Calculated properties

* ScBeB4 (Pbam): r²SCAN Sc 3d PDOS per atom integrated over occupied states 1.8, occupied Sc 3d band center relative to the Fermi level -3.59 eV, B 2p PDOS per atom integrated over occupied states 2.5, occupied B 2p band center relative to the Fermi level -4.62 eV
* 10H-ZnS (P6₃mc, hexagonal): HSE calculated band-gap energy 3.39 eV [experiment: ZnS (cubic, F-43m): band gap 3.68 eV (298 K)]